Al4CuNi2 (space group Amm2, no. 38), (010)-oriented surface, t_film = 6.9 Å
functional: r2SCAN
density of states within about 0.2 eV of the Fermi level: 0.450 states/eV per atom

Au2Nb (space group Cmcm, no. 63), Li dopant on an Au site (LiAu), substitution level 1/24
functional: PBEsol
substitution energy: 0.35 eV

Y3N2 (space group R-3m, no. 166), (11-20)-oriented surface, t_film = 3.5 Å
functional: HSE03
work function: 2.92 eV

CuAu3 (space group R-3m, no. 166), (11-20)-oriented surface, t_film = 4.3 Å
functional: PBEsol
work function: 5.14 eV

Al3CrLa2 (space group P63/mmc, no. 194), (10-10)-oriented surface, t_film = 14.8 Å
functional: PBEsol
density of states within about 0.2 eV of the Fermi level: 0.768 states/eV per atom
spin polarisation near the Fermi level: -11.34 %
largest spin moment on one atom: 3.012 μB

MAX-phase GaMo2C, Ge dopant on a Ga site (GeGa), substitution level 1/8
functional: HSE06
density of states within about 0.4 eV of the Fermi level: 0.429 states/eV per atom

U2SbN2 (space group I4/mmm, no. 139), (101)-oriented surface, t_film = 7.3 Å
functional: HSE06
remark: doubtful
computed band gap: 0.30 eV

Pt3HfSe5Te3 (space group P3m1, no. 156), As dopant on a Se site (AsSe) (site 4 of 5), substitution level 1/15
functional: r2SCAN+D3(BJ)
density of states within about 0.4 eV of the Fermi level: 0.250 states/eV per atom

MnNa2Br2Cl2 (space group Pmm2, no. 25)
functional: HLE16
remark: doubtful
hole mass (harmonic mean over directions): 4.449 m_e

TiSe2S (space group P21/m, no. 11)
functional: HSE06+D3
energy of mixing from TiS3 and TiSe3 in the P21/m structure: 6.117 meV/atom

RhRuHf2 (space group P4/mmm, no. 123), (110)-oriented surface, t_film = 4.5 Å
functional: r2SCAN
work function: 4.07 eV

bcc V, (001)-oriented surface, t_film = 8.9 Å
functional: LDA
remark: doubtful: it includes the strain energy of another functional's geometry
surface energy: 2.76 J/m²
measured: V (bcc, Im-3m): mean surface energy 2.5 J/m²

GaRu2Hf3 (space group P4/mmm, no. 123)
functional: PBEsol+DMFT
largest lasting moment of a d shell in the paramagnet: 0.115 μB
largest instantaneous moment of a d shell: 1.484 μB
mass enhancement of the quasiparticles: 1.098

VCu2S4 (space group P-42m, no. 111), two-dimensional (2D) nanosheet, 1L
functional: r2SCAN+D3(BJ)
cleavage energy: 0.39 J/m²

Zn4Cd2S2TeSe3 (space group C2, no. 5)
functional: PET-OMat-S (machine-learned potential)
shear modulus (Hill average): 24.16 GPa
Young's modulus (Hill average): 63.63 GPa
highest zone-centre vibration of the computed cell: 274.4 cm⁻¹
energy of mixing from CdZn2STe2 and CdZn2SSe2 in the C222 structure: 7.759 meV/atom
Poisson's ratio (Hill average): 0.317
longitudinal speed of sound in a polycrystal: 4.019 km/s

MnSc2Ge2 (space group P4/mbm, no. 127), (100)-oriented surface, t_film = 13.0 Å
functional: PBEsol
remark: not the ground state
density of states within about 0.2 eV of the Fermi level: 0.921 states/eV per atom
spin polarisation near the Fermi level: -34.40 %
largest spin moment on one atom: 3.302 μB

Nb8Ge (space group Fmmm, no. 69), neutral Nb vacancy (VNb) (next to 2 Ge and 12 Nb), supercell size: 36 atoms
functional: r2SCAN
mean outward shift of the defect site's first shell of neighbours: -0.056 Å
largest shift of a host atom: 0.272 Å

Fe3Ta2La (space group P4/mmm, no. 123)
functional: r2SCAN+rVV10
remark: doubtful: a missing or small moment may come from starting with too little spin, or none
energy of formation: 0.22 eV per atom

BaRh3Ge2 (space group Imma), Ga substituting for Ge, 1 in 12
functional: r2SCAN
lattice constant a: 7.312 Å
lattice constant b: 10.18 Å
lattice constant c: 5.869 Å
mean distance from the doped site to its 6 nearest neighbours: 2.545 Å
change in volume per atom: 0.095 %

Fe2Zn13S6Se9 (space group P1, no. 1), distant pair
functional: MACE-MPA-0+D3(BJ) (machine-learned potential)
interaction energy of the pair (negative for attraction): -0.046 eV

Nb12Al3Sn (space group Pmmm), neutral Nb-on-Al antisite (site 2 of 2), 32-atom cell
functional: r2SCAN+SOC
density of states within about 0.4 eV of the Fermi level: 0.993 states/eV per atom

Mo5Si3 (space group C2/c), Cu substituting for Si (next to 8 Mo and 2 Si), 1 in 12
functional: r2SCAN
density of states within about 0.4 eV of the Fermi level: 0.584 states/eV per atom

MgCaSrAsSb (space group Cmc21, no. 36), (100)-oriented surface, t_film = 9.0 Å
functional: LDA
electron affinity: 2.85 eV

Ruddlesden-Popper SnBa2O4, Ca dopant on a Sn site (CaSn), substitution level 1/5
functional: r2SCAN
lattice constant a: 4.205 Å
lattice constant c: 13.33 Å
mean distance from the doped site to its 6 nearest neighbours: 2.240 Å
change in volume per atom: 2.363 %

V4MgCaO10 (space group Amm2, no. 38)
functional: HSE06
net moment: 0.25 μB per atom

AgZr2S4 (space group I41/amd, no. 141), neutral S vacancy (VS), supercell size: 28 atoms
functional: PBEsol
density of states within about 0.4 eV of the Fermi level: 0.409 states/eV per atom

ZnSn2Mg3O6 (space group Pm, no. 6), neutral Sn vacancy (VSn) (site 1 of 2), 24-atom supercell, referenced to the pure elements
functional: rVV10
defect formation energy: 2.03 eV

Al2InNP2 (space group Imm2, no. 44), (100)-oriented surface, t_film = 3.8 Å
functional: r2SCAN
electron affinity: 3.30 eV

ordered In0.8Ga0.2P (space group I-4m2, no. 119), (100)-oriented surface, t_film = 8.2 Å
functional: r2SCAN+D3(BJ)
computed smallest direct gap: 1.596 eV
measured: bulk In0.8Ga0.2P (alloy, F-43m): band gap 1.54 eV (single crystal, 300 K, direct, absorption)

AlCoCl6, neutral Al vacancy (VAl) in a sheet, supercell size: 32 atoms
functional: r2SCAN+rVV10
remark: doubtful: the run may have ended in a false, metastable or unconverged electronic or spin state
net spin moment of the cell: 7 μB
largest spin moment on one atom: 2.894 μB

InScYN3 (space group P4/nmm, no. 129), (100)-oriented surface, t_film = 9.9 Å
functional: r2SCAN+rVV10
ionization potential: 3.88 eV

CdZn3Hg2Mg2S8 (space group Pm, no. 6)
functional: HSE06
computed band gap: 2.01 eV